Simulation summary

CoCu [P-6m2], +1% uniaxial strain along [11-20]
functional: CHGNet 0.3.0 (machine-learned potential)
energy difference ΔE with respect to the unstrained lattice: 0.247 meV atom⁻¹
uniaxial stress (+ tensile, − compressive): 0.769 GPa